First-principles data

Compound  Symmetry  System  Functional  Remark  Surface energy σ [J/m2]
Pd13Ge2  #2  (1-21)-oriented surface  r²SCAN+rVV10  -  1.8
Mn3Ga2Al  #123  (103)-oriented surface  DFT (r2SCAN)  -  1.3
Li3PrS3  #148  (0001)-oriented surface  DFT (r2SCAN)  -  0.4
CePdIn4  #63  (110)-oriented surface  DFT (r2SCAN)  -  0.9
Ag3SbTe3  #148  (10-11)-oriented surface  r²SCAN+rVV10  -  0.4
Sr2Cd15Sn2  #166  (21-31)-oriented surface  DFT (r2SCAN)  -  0.6
Cu4TiTe4  #121  (105)-oriented surface  r²SCAN+rVV10  -  0.7
ordered CuGa0.5Al0.5TeS  #5  (10-1)-oriented surface  DFT (r2SCAN)  -  0.7
Zn2BeO3  #36  (110)-oriented surface  r²SCAN+rVV10  -  1.5
YMgCo2Ni2  #44  (121)-oriented surface  DFT (r2SCAN)  -  1.7
Sr2GaGeP  #11  (100)-oriented surface  DFT (r2SCAN)  -  0.4
scandium digermanate  #227  (110)-oriented surface  DFT (r2SCAN)  may be polar  1.7